Crystal & Symmetry & System & Theory & Remark & Result \\
\hline
tetragonal HfAlC$_{2}$ & No. 123 & uniaxial strain ε = +2.4% along [001] & WC & - & density of states within about 0.2 eV of the Fermi level 0.594 states/eV per atom; mean Fermi velocity 4.397 10⁵ m/s; energy relative to the unstrained cell 5.721 meV/atom; uniaxial stress, positive in tension 7.098 GPa \\
tetragonal HfMo$_{5}$ & No. 123 & - & DFT (PBEsol) & - & density of states within about 0.2 eV of the Fermi level 0.524 states/eV per atom; shear modulus (Hill average) 108.3 GPa; Young's modulus (Hill average) 282.2 GPa; elastic constant C11 433.4 GPa; elastic constant C12 147.2 GPa; elastic constant C13 149.6 GPa \\
Zr2InAlC & P4/mmm & - & DFT (r2SCAN) & - & density of states within about 0.2 eV of the Fermi level 0.603 states/eV per atom; Drude plasma energy (mean over directions) 4.753 eV; Drude plasma energy (in the basal plane) 4.726 eV; Drude plasma energy (along c) 4.804 eV; resistivity times mean free path, ρλ (mean over directions) 11.62 10⁻¹⁶ Ω m²; resistivity times mean free path, ρλ (in the basal plane) 12.43 10⁻¹⁶ Ω m² \\
PdCu2Al3 & P4/mmm & - & rev-vdW-DF2 & - & density of states within about 0.2 eV of the Fermi level 0.246 states/eV per atom \\
Ti2RuMoN2 & Imm2 & - & DFT (PBEsol) & - & density of states within about 0.2 eV of the Fermi level 0.385 states/eV per atom; shear modulus (Hill average) 126.3 GPa; Young's modulus (Hill average) 326.0 GPa; Drude plasma energy (mean over directions) 3.077 eV; resistivity times mean free path, ρλ (mean over directions) 18.83 10⁻¹⁶ Ω m²; Poisson's ratio (Hill average) 0.291 \\
cubic Hf$_{2}$NbPt & No. 225 & - & hybrid DFT (HSE06) & - & density of states within about 0.2 eV of the Fermi level 0.969 states/eV per atom; mean Fermi velocity 3.523 10⁵ m/s \\
tetragonal TiVN & No. 129 & - & r²SCAN+rVV10 & - & density of states within about 0.2 eV of the Fermi level 0.447 states/eV per atom \\
tetragonal TaPt$_{6}$Al & No. 123 & - & DFT (PBEsol) & - & density of states within about 0.2 eV of the Fermi level 0.203 states/eV per atom; shear modulus (Hill average) 111.2 GPa; Young's modulus (Hill average) 293.0 GPa; elastic constant C11 382.4 GPa; elastic constant C12 212.5 GPa; elastic constant C13 210.7 GPa \\
tetragonal ZrRh$_{2}$Ni & No. 123 & - & DFT (r2SCAN) & - & density of states within about 0.2 eV of the Fermi level 1.018 states/eV per atom; mean Fermi velocity 3.227 10⁵ m/s \\
SnGe5 & Imm2 & - & DFT-LDA & - & density of states within about 0.2 eV of the Fermi level 0.015 states/eV per atom \\
tetragonal SrAl$_{3}$Si & No. 107 & - & PBEsol+D3(BJ) & doubtful & density of states within about 0.2 eV of the Fermi level 0.392 states/eV per atom \\
ZrHfNiSi3 & Amm2 & on the lattice of ZrTiNiSi3 & DFT-LDA & - & density of states within about 0.2 eV of the Fermi level 0.591 states/eV per atom \\
monoclinic Ti$_{4}$NO & No. 10 & in the unit cell of Ti$_{4}$CO & DFT (r2SCAN) & - & density of states within about 0.2 eV of the Fermi level 0.549 states/eV per atom \\
tetragonal MgY$_{4}$Ga$_{3}$ & No. 123 & - & DFT (r2SCAN) & - & density of states within about 0.2 eV of the Fermi level 0.536 states/eV per atom \\
orthorhombic YGa & No. 63 & - & DFT (PBEsol) & - & density of states within about 0.2 eV of the Fermi level 0.858 states/eV per atom \\
cubic ScNi & No. 221 & - & r²SCAN-L & - & density of states within about 0.2 eV of the Fermi level 0.689 states/eV per atom; mean Fermi velocity 5.751 10⁵ m/s \\